Calculated properties

[band alignment in G0W0 (on r²SCAN's bands)] ordered Mg₀.₂₅Cd₀.₂₅Zn₀.₅Se in I4̄, (102)-oriented surface: G₀W₀ ionization energy (IE) of the lowest-energy facet = 7.12 eV, depth of the G0W0 quasiparticle conduction band edge below the vacuum level = 4.22 eV
[band alignment in G0W0 (on r²SCAN's bands)] Y₅ScN₆ in C2/m, (131)-oriented surface: G₀W₀ ionization energy (IE) of the lowest-energy facet = 4.10 eV, G0W0 electron affinity of the most stable surface = 2.98 eV